Calculated properties

Al3 Ni2 [#164], interstitial tungsten atom (W_i) by RPBE (remark: not checked against measurements) -> formation energy relative to the most stable W site in the extreme Ni-rich limit, where a native defect has zero formation energy 0.00 eV, formation energy relative to the most stable W site in the extreme Al-rich limit, where a native defect has zero formation energy 0.00 eV, formation energy above that of the most favorable W site, for chemical potentials at the middle of their allowed range 0.00 eV
Rh1 Si1 [#62], tungsten dopant on a rhodium site (W_Rh) by DFT (r2SCAN) (remark: not checked against measurements) -> formation energy relative to the most stable W site in the extreme Rh-rich limit, where a native defect has zero formation energy 2.39 eV, formation energy relative to the most stable W site in the extreme Si-rich limit, where a native defect has zero formation energy 0.00 eV, formation energy above that of the most favorable W site, for chemical potentials at the middle of their allowed range 0.00 eV